DFT results

| compound | case | functional | remark | Bader charge of the Sc atom (defect charge 0) [e] |
|---|---|---|---|---|
| 2H-MoTe2 | scandium on the molybdenum site | r²SCAN+rVV10 | this charge state isn't settled | 1.53 |